First-principles data

Q: What does r²SCAN give for Mg2Cd3Te5 (R3m) (-3% biaxial strain in the (10-10) plane, other dimensions held)?
A: The energy relative to the unstrained cell is 18.27 meV/atom and the mean in-plane stress, positive in tension is -2.993 GPa.

Q: What does r2SCAN+rVV10 give for RbPtO6Cl (P312) (-0.5% uniaxial strain along [0001])?
A: The energy relative to the unstrained cell is 0.078 meV/atom and the uniaxial stress, positive in tension is -0.354 GPa.

Task: estimate the MACE-MPA-0 (machine-learned potential) result for η-AuSn4 (Ccce, no. 68) (uniaxial strain ε = +3% along [100]).
Answer: energy relative to the unstrained cell 2.580 meV/atom and uniaxial stress, positive in tension 1.040 GPa

Q: What does GGA-PBEsol give for Ag2GaBSSe3 (P1) (+1% biaxial strain in the (001) plane)?
A: The energy relative to the unstrained cell is 0.871 meV/atom and the mean in-plane stress, positive in tension is 0.678 GPa.

Q: What does PBEsol+D3(BJ) give for zinc telluride (ZnTe) (uniaxial strain ε = +1.6% along [111])?
A: The energy relative to the unstrained cell is 1.759 meV/atom and the uniaxial stress, positive in tension is 1.345 GPa.

Task: estimate the HSE06 result for CsKIn2Pb2 (P4mm, no. 99) (+2.25% shear deformation between [100] and [001]).
Answer: energy relative to the unstrained cell 0.197 meV/atom and shear stress 0.102 GPa

Q: What does GGA-PBEsol give for Cs2RbMg3H9 (R-3m, no. 166) (uniaxial strain ε = -2% along [11-20])?
A: The energy relative to the unstrained cell is 0.957 meV/atom and the uniaxial stress, positive in tension is -0.995 GPa.

Q: What does GGA-PBEsol give for Mg2CdZnO4 (P-4m2) (+3% biaxial strain in the (001) plane, other dimensions held)?
A: The energy relative to the unstrained cell is 16.17 meV/atom and the mean in-plane stress, positive in tension is 6.788 GPa.

Q: What does GGA-PBEsol give for cadmium oxide (CdO) (R3m, no. 160) (uniaxial strain ε = +1% along [0001])?
A: The energy relative to the unstrained cell is 0.293 meV/atom and the uniaxial stress, positive in tension is 0.589 GPa.

Task: estimate the GGA-PBEsol result for InGaB2N4 (I-42m) (+1.6% uniaxial strain along [001], other dimensions held).
Answer: energy relative to the unstrained cell 2.937 meV/atom and uniaxial stress, positive in tension 7.046 GPa

Task: estimate the r²SCAN result for zircon-type bismuth vanadate (uniaxial strain ε = -0.8% along [100]).
Answer: energy relative to the unstrained cell 0.511 meV/atom and uniaxial stress, positive in tension -1.455 GPa

Q: What does r²SCAN give for Mg2Cd3S4Se (R3m, no. 160) (+1.5% (10-10) biaxial strain, out-of-plane dimension fixed)?
A: The energy relative to the unstrained cell is 4.470 meV/atom and the mean in-plane stress, positive in tension is 1.853 GPa.

Task: estimate the r²SCAN result for InVO4 (Cmcm) (+2.25% shear strain between [010] and [001]).
Answer: energy relative to the unstrained cell 1.049 meV/atom and shear stress 1.101 GPa

Task: estimate the Buckingham (force field) result for anatase titanium dioxide (I41/amd, no. 141) (+0.8% (001) biaxial strain).
Answer: energy relative to the unstrained cell 1.906 meV/atom and mean in-plane stress, positive in tension 3.331 GPa

Q: What does LDA give for 1T-hafnium disulfide (uniaxial strain ε = +3% along [1-100])?
A: The energy relative to the unstrained cell is 7.819 meV/atom and the uniaxial stress, positive in tension is 4.171 GPa.

Q: What does r²SCAN give for Al2AsSb (P3m1, no. 156) (-0.5% (0001) biaxial strain)?
A: The energy relative to the unstrained cell is 0.591 meV/atom and the mean in-plane stress, positive in tension is -0.735 GPa.

Q: What does MACE-MPA-0 (machine-learned potential) give for Ga2AsSb (P3m1, no. 156) (uniaxial strain ε = +1.2% along [11-20])?
A: The energy relative to the unstrained cell is 0.803 meV/atom and the uniaxial stress, positive in tension is 0.799 GPa.

Task: estimate the PET-OMat-S+D3(BJ) (machine-learned potential) result for RbMg4P2As (P4/mmm, no. 123) (uniaxial strain ε = +1.2% along [100]).
Answer: energy relative to the unstrained cell 0.905 meV/atom and uniaxial stress, positive in tension 1.030 GPa

Q: What does r²SCAN give for HgCd4SeTe4 (R3m, no. 160) (+0.75% (0001) biaxial strain)?
A: The energy relative to the unstrained cell is 0.874 meV/atom and the mean in-plane stress, positive in tension is 0.546 GPa.

Task: estimate the GGA-PBEsol result for Mg3BN3 (P63/mmc) (-1.5% biaxial strain in the (0001) plane).
Answer: energy relative to the unstrained cell 4.135 meV/atom and mean in-plane stress, positive in tension -3.547 GPa

Q: What does GGA-PBEsol give for Sr3Al2As3P (C2, no. 5) (uniaxial strain ε = -1.2% along [100])?
A: The energy relative to the unstrained cell is 0.931 meV/atom and the uniaxial stress, positive in tension is -0.962 GPa.

Task: estimate the r²SCAN result for Cs2Sn2Cl5I (Amm2, no. 38) (+2% (001) biaxial strain).
Answer: energy relative to the unstrained cell 4.412 meV/atom and mean in-plane stress, positive in tension 0.891 GPa

Task: estimate the B3LYP+SOC result for arsenopyrite-type iridium pernitride (uniaxial strain ε = +1.5% along [100]).
Answer: energy relative to the unstrained cell 4.531 meV/atom and uniaxial stress, positive in tension 10.21 GPa

Q: What does MEAM (force field) give for titanium nitride (TiN) (-2.4% (111) biaxial strain)?
A: The energy relative to the unstrained cell is 20.12 meV/atom and the mean in-plane stress, positive in tension is -14.97 GPa.